Task: estimate the LDA result for the (11-20) surface plane of ordered Cd₀.₆Hg₀.₄S₀.₂Te₀.₈ (space group No. 160) (9.0 Å film).
Answer: EA 4.30 eV

Task: estimate the HSE result for GeSiCSn (space group No. 24).
Answer: theoretical max. energy gap near EF 0.977 eV and theoretical E_gap (HOMO-LUMO) 0.977 eV